Simulation summary

HSE06 predicts that the (11-20) surface of Zr4GeC2As in P-6m2 (8.4 Å film) has a computed Eg of 0.00 eV. HISS+SOC predicts that HgAlSCl in P3m1 has a computed Eg of 2.06 eV. r2SCAN predicts that CsYCdBr6 in P312 has a computed Eg of 3.97 eV. LDA predicts that CaPdO3 in P6_322 has a computed Eg of 1.55 eV. HSE06 predicts that the (001) surface of Ba2CoN2 in I4/mmm (19.0 Å film) (remark: doubtful) has a computed Eg of 0.83 eV. r²SCAN+D3(BJ) gives the (110) surface of ScHfIrCu in F-43m (4.5 Å film) a computed Eg of 0.00 eV. HSE06 predicts that RbWCl6 in R-3m (remark: doubtful: a missing or small moment may come from starting with too little spin, or none) has a computed Eg of 0.00 eV. r²SCAN+D4 gives LiO2 in Pa-3 a computed Eg of 0.00 eV.